{"formula": "a-Al₂O₃", "case": "reaction Al-O + H2 → Al-H + H-O of one molecule with one Al-O bond, one bond chosen for a low-lying TS, d(Al–O) = 1.72 Å, ∠Al–O–Al = 127° and 148° from this bond, 4 O on the attacked Al, 3 Al on the leaving O", "xc": "PBE0-D3(BJ) on r2SCAN+rVV10 geometries", "remark": "barely checked against measurements; a learned potential made the glass; other bonds change too; probably about 0.2 eV too low, to judge by coupled cluster on molecules; the search is unsure in glasses with a metal; the attacked bond doesn't fully break; includes a lasting rearrangement of the glass; a higher saddle may lie on the way", "transition-state energy relative to the gas-phase molecule and pristine glass [eV]": 0.91}
{"formula": "H-covered 4H-SiC(0001) with bilayer steps, apart from the reacting sites", "case": "reaction SiH2(g) + CH3* → CH2(SiH3)* (insertion in a surface bond) at a surface C atom at a step's edge, H adsorbed on a neighbouring C atom, 2.62 nm² slab cell", "xc": "rev-vdW-DF2//r2SCAN+rVV10", "remark": "not checked against measurements; a structure isn't fully relaxed", "ETS relative to separated reactants [eV]": 0.31}
{"formula": "clean (110) facet of W", "case": "reaction Ru(acac)2(CO)2 → C12H13O6Ru* + H* (by C-H scission; Ru(acac)2(CO)2 = bis(acetylacetonato)dicarbonylruthenium), supercell area of 1.48 nm²", "xc": "RPBE//r2SCAN+rVV10", "remark": "r2SCAN+rVV10 missed its lab check on barriers; a lower path may exist", "ETS relative to the separated reactants [eV]": -0.33}
{"formula": "hydroxylated monoclinic ZrO₂(1̄11) facet bearing 4.5 bridging OH groups per square nanometer", "case": "reaction O-H* + Ru(EtCp)2 → O-Ru(EtCp)* + EtCpH (Ru(EtCp)2 = bis(ethylcyclopentadienyl)ruthenium) at a full inhibitor layer of (dimethylamino)trimethylsilane (bound by SiMe3(NMe2) + H* → SiC3H9* + C2H7N; 3.0 per nm²), less one molecule per cell,, supercell area of 1.33 nm²", "xc": "HSE06-D3(BJ)//r2SCAN+rVV10", "remark": "not checked against measurements", "ETS relative to the separated reactants [eV]": 2.11, "activation barrier relative to the adsorbed state [eV]": 3.29, "ΔETS, inhibited minus uninhibited surface, each at its best site [eV]": 1.33, "energy change of reaction from isolated reactants to adsorbed products [eV]": 1.49, "overall energy change of reaction from isolated reactants to isolated products [eV]": 1.06}
{"formula": "a-Si₃N₄ with 4.3 NH₂/nm² and 4.3 NH/nm²", "case": "reaction [C3H6Cl2Si]H* + RuO4 → [C3H6Cl2Si]ORuO2(OH)* at a full inhibitor layer of trichloro(propyl)silane (bound by Si(nPr)Cl3 + H* → SiC3H7Cl2* + HCl; 2.6 per nm²), less one molecule per cell,, supercell area of 1.16 nm²", "xc": "r2SCAN+rVV10", "remark": "not checked against measurements; from a constrained structure, not a true saddle; its edge-sharing tetrahedra may be unusually reactive; one patch of a glass that a learned potential made; the slab has a lower form", "ETS relative to the separated reactants [eV]": 0.09, "activation barrier relative to the adsorbed state [eV]": 0.70}
{"formula": "a-SiO₂ (4.1 OH/nm²)", "case": "reaction O-[C3H9Si]* + MoCp2H2 → O-MoH(C5H5)2* + [C3H9Si]H (MoCp2H2 = bis(cyclopentadienyl)dihydridomolybdenum) at a full inhibitor layer of (dimethylamino)trimethylsilane (bound by SiMe3(NMe2) + H* → SiC3H9* + C2H7N; 2.8 per nm²), supercell area of 1.45 nm²", "xc": "rev-vdW-DF2//r2SCAN+rVV10", "remark": "not checked against measurements; a spectator ligand has slipped on or left its metal; one patch of a glass that a learned potential made; the slab has a lower form", "ETS relative to the separated reactants [eV]": 3.13, "activation barrier relative to the adsorbed state [eV]": 3.64}
{"formula": "bare Cu(111)", "case": "reaction [C2H5S]* + Ru(EtCp)2 → EtCp* + [C2H5S]Ru(EtCp) (Ru(EtCp)2 = bis(ethylcyclopentadienyl)ruthenium) at a full inhibitor layer of ethanethiol (bound by EtSH → C2H5S* + ½ H2; 6.1 per nm²), less one molecule per cell,, 1.48 nm² cell", "xc": "optB88-vdW//r2SCAN+rVV10", "remark": "not checked against measurements; a lower path may exist; from a constrained structure, not a true saddle", "ETS relative to the separated reactants [eV]": 3.25, "activation barrier relative to the adsorbed state [eV]": 4.26}
{"formula": "clean (0001) facet of Ru", "case": "reaction AlMe2(OiPr) → AlMe(OiPr)* + Me* (AlMe2(OiPr) = isopropoxodimethylaluminium) at a full inhibitor layer of butanethiol (bound by BuSH → C4H9S* + ½ H2; 5.7 per nm²), supercell area of 1.57 nm²", "xc": "optB88-vdW//r2SCAN+rVV10", "remark": "not checked against measurements; an unconfirmed saddle; the inhibitors move aside, over an unknown barrier", "ETS relative to the separated reactants [eV]": 2.09, "activation barrier relative to the adsorbed state [eV]": 2.68}
{"formula": "amorphous SiO₂ with one OH group per six Si atoms (Si₃₆O₇₅H₆ model)", "case": "reaction Si-OH + HF → Si-F + H2O of one molecule with one Si-OH bond, lowest value found among bonds of this type", "xc": "r2SCAN on r2SCAN+rVV10 geometries", "remark": "barely checked against measurements; the glass is a bond-switching model; probably about 0.2 eV too low, to judge by coupled cluster on molecules", "transition-state energy relative to the gas-phase molecule and pristine glass [eV]": 0.44}
{"formula": "clean (110) facet of Mo", "case": "reaction [C4H7O]* + Mo(NtBu)2(NMe2)2 → NMe2* + [C4H7O]Mo(NtBu)2(NMe2)* (Mo(NtBu)2(NMe2)2 = bis(tert-butylimido)bis(dimethylamido)molybdenum) at a full inhibitor layer of butanal (bound by butanal → C4H7O* + ½ H2; 5.9 per nm²), less one molecule per cell,, supercell area of 1.54 nm²", "xc": "optB88-vdW//r2SCAN+rVV10", "remark": "not checked against measurements; from a constrained structure, not a true saddle", "ETS relative to the separated reactants [eV]": 4.52, "activation barrier relative to the adsorbed state [eV]": 5.53}
{"formula": "a-HfO₂ (6.7 OH/nm²)", "case": "reaction [C4H9S]* + Hf(NEtMe)4 → NEtMe* + [C4H9S]Hf(NEtMe)3 (Hf(NEtMe)4 = tetrakis(ethylmethylamido)hafnium) at a full inhibitor layer of butanethiol (bound by BuSH + OH* → C4H9S* + H2O; 3.3 per nm²), supercell area of 1.19 nm²", "xc": "r2SCAN+rVV10", "remark": "not checked against measurements; from a constrained structure, not a true saddle; one patch of a glass that a learned potential made", "ETS relative to the separated reactants [eV]": 0.18, "activation barrier relative to the adsorbed state [eV]": 1.03}
{"formula": "a-TiO₂ (4.1 OH/nm²)", "case": "reaction O-H* + MoO2Cl2 → O-MoO2Cl* + HCl at a full inhibitor layer of acetic acid (bound by AcOH + OH* → C2H3O2* + H2O; 4.1 per nm²), less one molecule per cell,, supercell area of 1.46 nm²", "xc": "rev-vdW-DF2//r2SCAN+rVV10", "remark": "not checked against measurements; one patch of a glass that a learned potential made", "ETS relative to the separated reactants [eV]": -0.15, "activation barrier relative to the adsorbed state [eV]": 0.62, "ΔETS, inhibited minus uninhibited surface, each at its best site [eV]": 0.47, "energy change of reaction from isolated reactants to adsorbed products [eV]": -0.62, "overall energy change of reaction from isolated reactants to isolated products [eV]": -0.36}
{"formula": "a-Ta₂O₅ (4.7 OH/nm²)", "case": "reaction O-H* + HfCl4 → O-HfCl3* + HCl at a full inhibitor layer of acetylacetone (enol) (bound by Hacac + OH* → C5H7O2* + H2O; 3.1 per nm²), supercell area of 1.27 nm²", "xc": "rev-vdW-DF2//r2SCAN+rVV10", "remark": "not checked against measurements; one patch of a glass that a learned potential made; the slab has a lower form", "ETS relative to the separated reactants [eV]": -0.85, "activation barrier relative to the adsorbed state [eV]": 0.66, "ΔETS, inhibited minus uninhibited surface, each at its best site [eV]": 0.29, "energy change of reaction from isolated reactants to adsorbed products [eV]": -1.54, "overall energy change of reaction from isolated reactants to isolated products [eV]": -1.18}
{"formula": "amorphous Si₃₆N₂₂C₂₈H₅₄ (SiCN:H, [H] = 39 at.%)", "case": "reaction Si-CH3 + NH3 → Si-NH2 + CH4 of one molecule with one Si-CH3 bond, site selected as typical, Si–C distance 1.87 Å, first shell of 2 N and 2 C for the attacked Si, 3 H and 1 Si for the leaving C, Si–C–neighbor angles 110°, 111°, 113°", "xc": "r2SCAN on r2SCAN+rVV10 geometries", "remark": "barely checked against measurements; the glass is a bond-switching model; probably about 0.2 eV too low, to judge by coupled cluster on molecules", "transition-state energy relative to the gas-phase molecule and pristine glass [eV]": 2.28, "transition-state energy above the molecule's lowest state beside the bond [eV]": 1.77}
{"formula": "clean TiN(100)", "case": "reaction [C5H4N]* + Ru(EtCp)2 → EtCp* + [C5H4N]Ru(EtCp)* (Ru(EtCp)2 = bis(ethylcyclopentadienyl)ruthenium) at a full inhibitor layer of pyridine (bound by pyridine → C5H4N* + ½ H2; 4.5 per nm²), less one molecule per cell,, supercell area of 1.78 nm²", "xc": "r2SCAN+rVV10", "remark": "not checked against measurements; a structure isn't fully relaxed; from a constrained structure, not a true saddle", "ETS relative to the separated reactants [eV]": 5.43}